Computed values

compound & system & theory & remark & largest kinetic energy acquired by a recoiling H atom of the target [eV] \\
\hline
NH$_{2}$- and NH-terminated a-Si$_{3}$N$_{4}$ (rearranged structure) & one impact of a neutral 5 eV Cl atom, perpendicular impact, aimed 1.12 Å laterally from a N atom lying 4.2 Å beneath the top and 0.41 Å from a Si atom 5.2 Å beneath the top, 0 K slab & r2SCAN molecular dynamics & one trajectory, not a mean; a learned potential made the glass & 0.11 \\